| crystal | system | method | remark | mean electronic dielectric constant |
|---|---|---|---|---|
| P42/nmc tetragonal ZrO2:(Sc,H), Sc on 3.12% of cation sites, H on 1.56% of anion sites | stress-free, Zr31ScO63H SQS supercell, one configuration | DFT-PBEsol | not checked against measurements | 5.59 |
| tetragonal P42/nmc ZrO2 with Ga and V substituting 3.12% and 3.12% of the cations, respectively | stress-free, Zr30GaVO64 SQS supercell, one configuration | DFT-HSE06 | not checked against measurements | 4.74 |
| holmium-doped tetragonal HfO2 (space group P42/nmc) with Ho on 12.5% of its cation sites and compensating vacancies on 3.12% of its O sites | stress-free, Hf28Ho4O62 SQS supercell, one configuration | DFT (LDA) | not checked against measurements; the tetragonal cell is distorted, and is tetragonal only on average; the cell is held, and may deform if free | 5.07 |
| polar Pca2₁ ZrO2 with cation-site fractions of 3.12% Si and 3.12% Ti | stress-free, Zr30SiTiO64 SQS supercell, one configuration | DFT-PBEsol | not checked against measurements; the polar phase is strongly distorted | 5.49 |
| P21/c monoclinic phase of ZrO2 with Pr dopants at 12.5% of cation sites and charge-neutralizing O vacancies at 3.12% of sites | stress-free, Zr28Pr4O62 SQS supercell, one configuration | DFT-r2SCAN | not checked against measurements | 4.74 |
| monoclinic (P21/c) Hf0.5Zr0.5O2 with Y on 9.38% of the cation sites and V on 9.38% of the cation sites | stress-free, one quasi-random Hf13Zr13Y3V3O64 cell | DFT-r2SCAN | not checked against measurements | 4.92 |
| polar orthorhombic (Pca21) HfO2 with Ho on 18.8% of the cation sites and compensating vacancies on 4.69% of the O sites | stress-free, one quasi-random Hf26Ho6O61 cell | DFT-HSE06 | not checked against measurements; the polar phase is strongly distorted | 4.27 |
| monoclinic HfO2, space group P21/c, with Y on 6.25% and Mo on 3.12% of cation sites | stress-free, Hf29Y2MoO64 SQS supercell, one configuration | DFT (LDA) | not checked against measurements | 5.12 |
| polar orthorhombic (Pca21) HfO2 with Se on 1.56% of the anion sites | σ = 0, Hf32O63Se supercell | DFT-r2SCAN | not checked against measurements | 4.84 |
| polar Pca2₁ ZrO2 with cation-site fractions of 3.12% Si and 3.12% Ce | stress-free, Zr30SiCeO64 SQS supercell, one configuration | DFT-HSE06 | not checked against measurements | 4.67 |
| monoclinic ZrO2, space group P21/c, with Al on 3.12% and V on 3.12% of cation sites | stress-free, Zr30AlVO64 SQS supercell, one configuration | DFT-PBEsol | not checked against measurements | 5.38 |
| polar Pca2₁ Hf0.5Zr0.5O2 with cation-site fractions of 6.25% Sc and 6.25% P | stress-free, Hf14Zr14Sc2P2O64 SQS supercell, one configuration | DFT-PBEsol | not checked against measurements | 5.19 |
| tetragonal (P42/nmc) ZrO2 with Mg on 6.25% of the cation sites and Mo on 6.25% of the cation sites | stress-free, one quasi-random Zr28Mg2Mo2O64 cell | r²SCAN+rVV10 | not checked against measurements; the tetragonal cell is distorted, and is tetragonal only on average; the cell is held, and may deform if free | 5.10 |
| tetragonal P42/nmc phase of Hf0.5Zr0.5O2 with selenium on 1.56% of the anion sites | stress-free, Hf16Zr16O63Se SQS supercell, one configuration | DFT (LDA) | not checked against measurements; the tetragonal cell is distorted, and is tetragonal only on average | 5.48 |
| monoclinic (P21/c) ZrO2 with Ga on 9.38% of the cation sites and V on 9.38% of the cation sites | stress-free, one quasi-random Zr26Ga3V3O64 cell | DFT-r2SCAN | not checked against measurements | 5.02 |
| P42/nmc tetragonal Hf0.5Zr0.5O2:(La,Cl), La on 6.25% of cation sites, Cl on 3.12% of anion sites | stress-free, Hf15Zr15La2O62Cl2 SQS supercell, one configuration | DFT-PBEsol | not checked against measurements; the tetragonal cell is distorted, and is tetragonal only on average | 5.32 |
| P21/c monoclinic phase of Hf0.25Zr0.75O2 with Al dopants at 12.5% of cation sites and charge-neutralizing O vacancies at 3.12% of sites | stress-free, Zr21Hf7Al4O62 SQS supercell, one configuration | DFT-PBEsol | not checked against measurements | 5.03 |
| tetragonal (P42/nmc) HfO2 with La on 12.5% of the cation sites and compensating vacancies on 3.12% of the O sites, the dopants filling adjacent cation planes in turn normal to the polar phase's a axis | σ = 0, Hf28La4O62 supercell | DFT-HSE06 | not checked against measurements; the tetragonal cell is distorted, and is tetragonal only on average | 4.36 |
| tetragonal P42/nmc HfO2 with Sc and P substituting 3.12% and 3.12% of the cations, respectively | stress-free, Hf30ScPO64 SQS supercell, one configuration | DFT (LDA) | not checked against measurements; the cell is held, and may deform if free | 5.15 |
| tetragonal P42/nmc phase of ZrO2 with sulfur on 1.56% of the anion sites | σ = 0, Zr32O63S supercell | r²SCAN+rVV10 | not checked against measurements; the tetragonal cell is distorted, and is tetragonal only on average | 5.15 |
| N,H-codoped monoclinic ZrO2 (P21/c) with N on 1.56% and H on 1.56% of anion sites | σ = 0, Zr32O62NH supercell | DFT-HSE06 | not checked against measurements | 4.57 |
| aluminum-doped tetragonal ZrO2 (space group P42/nmc) with Al on 12.5% of its cation sites and compensating vacancies on 3.12% of its O sites | in-plane lattice fixed to the polar phase's (001) plane at -2% biaxial strain, most stable orientation of this phase, one Zr28Al4O62 special quasirandom structure | DFT-PBEsol | not checked against measurements; the tetragonal cell is distorted, and is tetragonal only on average | 5.27 |